At the r²SCAN on r²SCAN+rVV10 geometries level, a surface Ga atom (bonded to 3 N, and to C of the adsorbate; 0.1 Å above the adsorbate-free surface's top heavy atom; one of 2 alike) beside intact adsorbed hexafluorobutadiene on pristine GaN(10-10) (adsorbed at an areal density of 1.01/nm²) shows a Bader charge of Ga (ground state) of 1.46 e and a Bader charge of Ga (with the core hole, counting its charge) of 1.70 e.